| compound | symmetry | method | electronic density of states at the Fermi level N(EF) [per eV per atom] |
|---|---|---|---|
| Mo3PdN | Pm-3m | r²SCAN | 0.72 |
| ThScZn2Ga2 | P-3m1, trigonal | r²SCAN | 0.45 |
| Mn2AuGe2 | Pmma, orthorhombic | r²SCAN | 0.37 |
| Ti4C | R-3m, rhombohedral | r²SCAN | 0.83 |
| CaMg2Rh3O8 | R3m, rhombohedral | r²SCAN | 0.087 |
| Ti4TaC5 | I4/m, tetragonal | r²SCAN | 0.20 |
| SrAu3Be | P4/nmm, tetragonal | r²SCAN | 0.31 |
| In2GaBi | P21/m, monoclinic | r2SCAN+rVV10 | 0.46 |
| Ti2RhIr | Cmmm, orthorhombic | r²SCAN | 1.06 |
| Ti2NiZn | P4/mmm, tetragonal | r²SCAN | 0.48 |
| Ba2Sr2Au3 | I213, cubic | r²SCAN | 0.65 |
| CaAuIn | P-62m | r²SCAN | 0.54 |
| MgTiCu4 | P4/mmm | r²SCAN | 0.44 |
| Ti8CuAg3 | P4/mmm | r²SCAN | 0.55 |
| Ba6Zn2In | Immm, orthorhombic | r²SCAN | 0.67 |
| HfNiRhIr | Pmmm, orthorhombic | r²SCAN | 0.76 |
| BaSrNiZn | R3m, rhombohedral | r2SCAN+rVV10 | 0.54 |
| LaAuSe | P4/nmm, tetragonal | r2SCAN+rVV10 | 0.16 |
| Hf3TiC2Se2 | P3m1, trigonal | r²SCAN | 0.19 |
| MgPd2Pt | Fm-3m, cubic | r²SCAN | 0.38 |
| Sr2Zn3SnGe4 | P-4m2, tetragonal | r²SCAN | 0.21 |
| Au3Bi5Sb | P31m, trigonal | r2SCAN+rVV10 | 0.47 |
| Rh3IrB3 | R-3, rhombohedral | r²SCAN | 0.44 |
| Co5Al | Cmmm, orthorhombic | r²SCAN | 0.60 |